1. orthorhombic BaPbAsI (space group Pmm2): PET-OMAD-S (machine-learned potential) ΔHf -0.66 eV/atom
2. ScBiAl2O6 (space group R3): DFT-PBE mean atomic volume 10.7 Å³ per atom